Computed values

## attack of H3PO4(aq) that breaks the Si–N bond of Si(NH2)(OH)2-NHSiH3 (a cluster representing silicon nitride), extra explicit waters: 3, etchant: 1 M, mechanism: associative
r2SCAN-D4/SMD//B3LYP-D4 results
remark: this method missed its lab check
Gibbs free energy of the product complex relative to the separated reactants at 25 °C: -39.7 kJ mol⁻¹

## H interstitial near the interfaces of a HfO2/SiO2/Si(110) gate stack, 2.7 Å into the amorphous SiO2 from interface 3, the second interface of SiO2 with HfO2, bonded to 1 O at charge +1, bonded to 2 Hf at charge -1
HISS results
remark: one site in one model; its depth differs with its charge; the same calculation in HSE06 missed its lab check
thermodynamic charge-state transition energy (+1/-1) from the top of the silicon valence band: 1.16 eV

## aqueous equilibrium [MoO3(OH)]⁻ + C2H2O4 ⇌ [MoO2(C2O4)(OH)(H2O)]⁻, ligand, in any protonation state: oxalate
ωB97M-V/SMD//B3LYP-D4 with 12 explicit outer waters plus a DLPNO-CCSD(T) correction found without them results
remark: not checked against measurements, and ωB97M-V/SMD's mean absolute error on binding constants is 1.8 log units
logarithm of the equilibrium constant (log_10 K) at 25 °C: 6.1

## clean (111) surface of rhodium, O atom (in CO; bonded to C) of reacted COS (split into CO (on Rh) and S (on Rh)), areal coverage of 1.01 per square nanometer
r2SCAN ΔSCF on r2SCAN+rVV10 geometries results
remark: its lab check passed, but had no case like this; other products may be lower
O 1s core-level binding energy relative to EF (calibrated against one experimental peak): 530.31 eV